HSE06 gives the ordered MgSe0.5Te0.5 (110) surface in P4/mmm (17.1 Å slab) a theoretical direct gap Eg,dir of 1.736 eV.

HSE06 gives the NaRhSe2 (11-20) surface in R-3m (7.6 Å slab) a theoretical direct gap Eg,dir of 1.161 eV.

r2SCAN+SOC predicts that the HfPd5In4 (110) surface in P4/mmm (9.4 Å slab) (remark: doubtful) has a density of electronic states g(E) within roughly 0.2 eV on either side of the Fermi level of 0.394 states/eV per atom.

HSE06 gives the Ga4AlP3Sb2 (010) surface in Cm (8.1 Å slab) a conduction band minimum below the vacuum level of 3.9 eV.

BLYP predicts that BaCa2Ni3Sn3Ge6 in Fmm2 (remark: doubtful: it includes the strain energy of another functional's geometry) has a BaNiSnGe2–CaNiSnGe2 mixing energy (I4mm endmembers as reference) of 5.574 meV per atom.

PET-OMat-S+D3(BJ) (machine-learned potential) gives a neutral In self-interstitial in InGa2AlS6 in C2/c (40-atom host supercell, chemical potentials taken from the elemental phases) an energy of formation of 2.0 eV.

PET-MAD-S 1.6 (machine-learned potential) gives the FrCdP (101) surface in P4/nmm (8.0 Å slab) a specific surface energy of 0.4 J/m^2.

GGA-PBEsol predicts that W on the Mo site in ZrMo2VS8 in Imm2 (1-in-4 replacement) has a density of electronic states g(E) within roughly 0.4 eV on either side of the Fermi level of 0.270 states/eV per atom, a spin polarization around the Fermi energy of 32.67 %, a total spin magnetic moment of the cell of 2.275 μB and a maximum site-projected spin moment of 1.087 μB.

LDA gives the (11-20) surface of YScCSe in R3m (8.9 Å film) a conduction band minimum below the vacuum level of 3.6 eV.

r²SCAN predicts that Cd on the In site (site 2 of 3) in Ba2AgZn3In4 in C222 (1-in-12 replacement) has a density of electronic states g(E) within roughly 0.4 eV on either side of the Fermi level of 0.505 states/eV per atom.

EAM (force field) predicts that PtCu2Al in I-4m2 has a G_Hill of 36.34 GPa, a Hill-averaged Young's modulus of 99.60 GPa, a C11 of 161.2 GPa, a C12 of 111.1 GPa, a C13 of 117.5 GPa and a C33 of 139.0 GPa.

HSE06 predicts that a (101) film of Zr5Ga3 (thickness ~7 Å, In replacing the outermost Ga atoms) has a density of electronic states g(E) within roughly 0.2 eV on either side of the Fermi level of 0.855 states/eV per atom.

HISS gives the YAlC (110) surface in Cmcm (13.0 Å slab) (remark: doubtful: it includes the strain energy of another functional's geometry) a specific surface energy of 2.4 J/m^2.

GGA-PBEsol gives LaY5As3P3 in Cm a density of electronic states g(E) within roughly 0.4 eV on either side of the Fermi level of 0.142 states/eV per atom and a LaY5As6–LaY5P6 mixing energy (C2/m endmembers as reference) of 4.720 meV per atom.

optB86b-vdW predicts that Pt4S2Se3Te3 in Pm has a density of electronic states g(E) within roughly 0.4 eV on either side of the Fermi level of 0.304 states/eV per atom.

PBEsol+DMFT predicts that A15 V3Al has a long-time d-shell moment in the paramagnet (maximum over sites) of 0.480 μB and a maximum instantaneous local moment of a d shell of 1.946 μB.